First-principles data

| compound | space group | functional | volume per atom [Å3/atom] |
|---|---|---|---|
| Ni4Ir3W | I4/mmm | MACE-MPA-0 (machine-learned potential) | 13 |
| Ni3N2 | R-3c | r2SCAN | 9 |